Q: What does HSE06 on r2SCAN geometries give for heavily Se-doped 4H-SiC (P6_3mc) with 6.25% substitution on the C sublattice (3.0×10²¹ cm⁻³) (periodic supercell, dopant charge state q = 0, h site next to 4 Si, undoped r2SCAN cell parameters, site point group 3m, SOC not included) (remark: not checked against measurements; the structure may be peculiar to so small a cell; another form is close in energy, and other methods may prefer it)?
A: The calculated HOMO–LUMO gap of the doped supercell over the sampled k-points is 0.901 eV.

Task: estimate the HSE06 on r2SCAN geometries result for Zn-site-doped ZnO (P63mc, [Re]/([Re]+[Zn]) = 2.78%, N_Re = 1.2×10²¹ cm⁻³) (neutral dopants repeated periodically, r2SCAN lattice constants of the undoped host, site symmetry 1, SOC neglected) (remark: not checked against measurements; another form is close in energy, and other methods may prefer it).
Answer: calculated HOMO–LUMO gap of the doped supercell over the sampled k-points 0.934 eV

Task: estimate the HSE06 on r2SCAN geometries result for InGaZnO4 (R3m) containing 3.1×10²¹ cm⁻³ of Pb_Zn defects (25% of Zn sites) (layered Ga/Zn ordering, periodically repeated neutral impurities of Cs symmetry, r2SCAN lattice of the pure host crystal, spin-orbit coupling not included) (remark: not checked against measurements; the host is distorted throughout the cell).
Answer: calculated HOMO–LUMO gap of the doped supercell over the sampled k-points 1.946 eV

Task: estimate the r2SCAN on r2SCAN+rVV10 geometries result for γ-InSe (R3m) with N on 2% of the Se sites (3.4×10²⁰ cm⁻³) (bulk layered crystal, periodic array of neutral dopants, site beside 3 In (in its layer's lower half, along z), at the undoped r2SCAN+rVV10 lattice, site symmetry 3m, no spin-orbit coupling) (remark: not checked against measurements; another form is close in energy, and other methods may prefer it; its carriers are neither clearly free nor bound).
Answer: calculated HOMO–LUMO gap of the doped supercell over the sampled k-points 0.075 eV